First-principles data

Within MS2, Mg2LuAu2Ga2 (#166) (on the lattice of Mg2ScAu2Ga2) is found to have a mean density of states in a window of roughly ±0.2 eV centred on EF of 0.356 states/eV per atom.
Al (#205) was studied in DFT (LDA) (remark: doubtful), where its mean density of states in a window of roughly ±0.2 eV centred on EF equals 0.408 states/eV per atom.
CoAgRu6 (#10) was studied in WC, where its mean density of states in a window of roughly ±0.2 eV centred on EF equals 1.106 states/eV per atom, its spin polarization around the Fermi energy equals -16.46 % and its maximum local spin moment equals 1.458 μB.
Within MGGAC, ordered Hf0.5Ti0.5Zr2Si2 (#83) (+2% biaxial strain in the (001) plane) is found to have a mean density of states in a window of roughly ±0.2 eV centred on EF of 0.773 states/eV per atom.
Within DFT (r2SCAN), ordered NiS0.5Se0.5 (#115) is found to have a mean density of states in a window of roughly ±0.2 eV centred on EF of 0.496 states/eV per atom and a Fermi velocity averaged over the Fermi surface of 1.440 10⁵ m/s.
BaSrNiVO6 (F-43m) was studied in DFT (r2SCAN), where its mean density of states in a window of roughly ±0.2 eV centred on EF equals 0.150 states/eV per atom, its spin polarization around the Fermi energy equals 88.65 % and its maximum local spin moment equals 1.124 μB.
Within DFT (r2SCAN), Hf2Zr2N3 (#160) (-0.8% uniaxial strain along [0001]) is found to have a mean density of states in a window of roughly ±0.2 eV centred on EF of 0.632 states/eV per atom, an E_strain of 0.911 meV/atom and a σ (uniaxial, tension positive) of -2.701 GPa.
Within DFT (LDA), Hf3NbCN3 (Amm2) (-1.5% biaxial strain in the (001) plane) is found to have a mean density of states in a window of roughly ±0.2 eV centred on EF of 0.289 states/eV per atom.